[r2SCAN meta-GGA] AuGeSe in Pca2₁: Se 4p orbital occupancy per atom = 4.5, occupied Se 4p band center relative to the Fermi level = -3.55 eV
[r2SCAN meta-GGA] Sr₂Pt₃ZnAl₄ in P4̄m2: unscreened plasma frequency = 4.68 eV, RMS Fermi velocity = 5.71 ×10⁵ m/s, interconnect figure of merit ρλ = 13.6 ×10⁻¹⁶ Ω m², smallest intraband plasma frequency = 3.23 eV, maximum plasma frequency = 5.26 eV, product of resistivity and electron mean free path along the most favourable axis = 10.7 ×10⁻¹⁶ Ω m²
[r2SCAN+rVV10] RbTl₂CdCl₅ in Immm: average Bader charge of Rb = 0.89 e, average Bader charge of Tl = 0.75 e, average Bader charge of Cd = 1.21 e, average Bader charge of Cl = -0.72 e
[r2SCAN meta-GGA] Cu3BSe4 in I-42m: average Bader charge of Cu = 0.47 e, average Bader charge of B = 0.80 e, average Bader charge of Se = -0.55 e
[r2SCAN+U] Cs₂Pu(PO₄)₂ in P3̄m1: average Bader charge of Cs = 0.90 e, average Bader charge of Pu = 2.67 e, average Bader charge of P = 3.87 e, average Bader charge of O = -1.53 e
[r2SCAN meta-GGA] Pd2Pt3Zn4 in P-3m1: CIE L* = 82, a* value = 0.00, b* (CIELAB color) = 9, chroma C* = 9
[r2SCAN meta-GGA] La₂Ir₃CuGa₄ in P4̄m2: La 5d orbital occupancy per atom = 2.0, occupied La 5d band center relative to the Fermi level = -2.92 eV, La 4f orbital occupancy per atom = 0.2, occupied La 4f band center relative to the Fermi level = -1.94 eV, Ir 5d orbital occupancy per atom = 8.1, occupied Ir 5d band center relative to the Fermi level = -2.64 eV
[r2SCAN meta-GGA] Cr₂TiTe₄ in Cm: Fermi-level density of states = 0.35 per eV per atom
[r2SCAN meta-GGA] CaAlNbO₅ in C2/c: electron density-of-states effective mass = 2.0 m_e, Nc at 300 K = 7.3e+19 per cm³, energy separation to the next conduction band = 0.03 eV, hole effective mass = 3.2 m_e, effective hole mass for density of states calculations = 5.2 m_e, valence-band effective DOS at 300 K = 3e+20 per cm³
[r2SCAN+rVV10] CsInCl₂F₂ in P4/mmm: shortest In–F bond length = 2.11 Å, shortest In–Cl bond length = 2.46 Å, shortest Cs–Cl bond length = 3.47 Å
[r2SCAN meta-GGA] RhPdPtCu in P4mm: total magnetic moment per atom = 0.47 μB per atom
[r2SCAN+U] CrVO3 in P1: ΔEf = -2.44 eV atom⁻¹
[r2SCAN meta-GGA] ordered Sr₀.₂₅Ca₀.₇₅SnO₃ in Pm: Sn 5s orbital occupancy per atom = 0.6, centroid of the occupied Sn 5s PDOS (E_VBM = 0) = -6.28 eV, Sn 5p orbital occupancy per atom = 0.9, centroid of the occupied Sn 5p PDOS (E_VBM = 0) = -3.43 eV, O 2p orbital occupancy per atom = 5.2, centroid of the occupied O 2p PDOS (E_VBM = 0) = -1.56 eV
[r2SCAN meta-GGA] Pu₂Ru₂CP₂ in C2/m: resistivity–mean free path product along the worst axis = 49.0 ×10⁻¹⁶ Ω m²
[r2SCAN meta-GGA] CrPd₉Al₂ in P4/mmm: size of the Al NMR quadrupolar coupling CQ = 0.262 MHz, maximum aluminum nuclear quadrupole resonance (NQR) frequency = 0.079 MHz
[r2SCAN meta-GGA] Rh₄PtIn₅ in P4/mmm: incompressibility = 170 GPa
[r2SCAN meta-GGA] VNi₉Si₂ in P4/mmm: interband contribution to ε2 at 3 eV = 13, interband contribution to ε2 at 5 eV = 7.4
[r2SCAN meta-GGA] VCr₄Al in F4̄3m: unscreened plasma frequency = 4.05 eV, RMS Fermi velocity = 4.24 ×10⁵ m/s, interconnect figure of merit ρλ = 14.1 ×10⁻¹⁶ Ω m²
[r2SCAN meta-GGA] Sr₂GeO₄ in P2₁/m: shortest Ge–O bond length = 1.75 Å, shortest Sr–O bond length = 2.47 Å
[r2SCAN meta-GGA] LiSb(BO3)2 in P21/c: ΔEf = -2.18 eV atom⁻¹
[r2SCAN meta-GGA] Ba₂LaF₆ in Immm: C44 = 32.6 GPa, C55 = 23.7 GPa, C66 = 31.2 GPa
[r2SCAN meta-GGA] ordered Ni₂Ge₀.₅Si₀.₅ in Pnma: resistivity–mean free path product along the worst axis = 28.7 ×10⁻¹⁶ Ω m²
[r2SCAN meta-GGA] VMo3 in Fm-3m: CIE L* = 81, a* value = 0.00, b* (CIELAB color) = 2, chroma C* = 2
[r2SCAN meta-GGA] V₄AuZnC₂ in P6̄m2: V 3d orbital occupancy per atom = 3.9, occupied V 3d band center relative to the Fermi level = -2.49 eV, Au 5d orbital occupancy per atom = 9.6, occupied Au 5d band center relative to the Fermi level = -5.09 eV, Zn 3d orbital occupancy per atom = 9.9, occupied Zn 3d band center relative to the Fermi level = -6.97 eV